1. Li$_3$SrCuTe$_3$ (R3m, rhombohedral): r²SCAN+rVV10 elastic shear modulus 22 GPa, Young's modulus (Y) 56 GPa
2. MgCdSi (P2/m, monoclinic): DFT (r2SCAN) magnetic moment per atom 0.00 μB per atom
3. InGe$_3$N$_3$ (C2/m, monoclinic): DFT (r2SCAN) ρ$_{calc}$ 5.29 g/cm^3, signed distance to the hull of all other phases (positive above) 141 meV/atom, atomization energy per atom 4.04 eV/atom
4. Zn$_3$AlCrN$_4$ (P1, triclinic): DFT (r2SCAN) average volume per atom 11.6 Å3/atom